First-principles data

Q: What does r2SCAN0 give for Zn3S2Se in No. 119?
A: The calculated Eg is 4.0 eV.

Task: estimate the PBEsol result for HgZn3Te4 in No. 8.
Answer: electron band mass 0.05 m0